Calculated properties

r2SCAN+rVV10 gives CdAsP (I212121, #24) a D_calc of 5.18 g/cc, a decomposition energy ΔEd (compound minus competing phases) of 24 meV per atom and an E_coh of 2.78 eV atom⁻¹.
r2SCAN+rVV10 predicts that TlAs (C2/m) has a D_calc of 8.52 g/cc, a decomposition energy ΔEd (compound minus competing phases) of 21 meV per atom, an E_coh of 2.71 eV atom⁻¹ and a DOS(EF) of 0.28 per eV per atom.
r2SCANh predicts that Sr7Mg16CuP16 (Cm, #8) has a D_calc of 2.83 g/cc and a decomposition energy ΔEd (compound minus competing phases) of 60 meV per atom.
r2SCAN+rVV10 gives Ti3O3N2 (Cmcm, #63) a D_calc of 4.02 g/cc, a decomposition energy ΔEd (compound minus competing phases) of 26 meV per atom and an E_coh of 6.76 eV atom⁻¹.
DFT-r2SCAN gives Mo2Si (I4/mcm, #140) a D_calc of 8.44 g/cc, a decomposition energy ΔEd (compound minus competing phases) of 61 meV per atom, an E_coh of 5.62 eV atom⁻¹ and a DOS(EF) of 0.72 per eV per atom.
r2SCAN+rVV10 gives Ag2SbSe3 (Pnma, #62) a D_calc of 7.05 g/cc, a decomposition energy ΔEd (compound minus competing phases) of 14 meV per atom, an E_coh of 3.05 eV atom⁻¹ and a DOS(EF) of 0.44 per eV per atom.
DFT-HSE06 predicts that Ba15Zr4Ti12SnO48 (Cm, #8) (no spin) has a D_calc of 6.03 g/cc.
DFT-r2SCAN predicts that NdMg5Ni (Cmcm, #63) has a D_calc of 3.53 g/cc, a decomposition energy ΔEd (compound minus competing phases) of 7 meV per atom and a DOS(EF) of 0.39 per eV per atom.
r2SCAN+rVV10 predicts that BaSb2O4 (C2/m, #12) has a D_calc of 5.10 g/cc, a decomposition energy ΔEd (compound minus competing phases) of 6 meV per atom and an E_coh of 4.73 eV atom⁻¹.
DFT-r2SCAN gives La5Pd2Sb (I4/mcm, #140) a D_calc of 7.16 g/cc, a decomposition energy ΔEd (compound minus competing phases) of 45 meV per atom, an E_coh of 4.59 eV atom⁻¹ and a DOS(EF) of 0.93 per eV per atom.
DFT-r2SCAN gives BiScO3 (C2/c) a D_calc of 7.29 g/cc, a decomposition energy ΔEd (compound minus competing phases) of 25 meV per atom and an E_coh of 5.49 eV atom⁻¹.
Measurements on SrCrO4 (P21/c) find a density of 3.9 g/cm³. DFT-r2SCAN gives strontium chromate(VI) (P21/c, #14) a D_calc of 3.94 g/cc, a decomposition energy ΔEd (compound minus competing phases) of -164 meV per atom and an E_coh of 5.33 eV atom⁻¹.
DFT-r2SCAN predicts that Tm3Mg3ZnGa2 (P-62m, #189) has a D_calc of 6.72 g/cc, a decomposition energy ΔEd (compound minus competing phases) of -25 meV per atom and a DOS(EF) of 0.36 per eV per atom.
DFT-r2SCAN predicts that Sr6CaSn(BO3)6 (R-3) has a D_calc of 4.28 g/cc, a decomposition energy ΔEd (compound minus competing phases) of -5 meV per atom and an E_coh of 6.23 eV atom⁻¹.
DFT-r2SCAN predicts that Ca4PdO6 (R-3c, #167) has a D_calc of 4.33 g/cc, a decomposition energy ΔEd (compound minus competing phases) of -2 meV per atom and an E_coh of 5.22 eV atom⁻¹.
DFT-r2SCAN gives Rb3SnBr6 (R-3, #148) a D_calc of 3.43 g/cc, a decomposition energy ΔEd (compound minus competing phases) of 33 meV per atom and an E_coh of 2.88 eV atom⁻¹.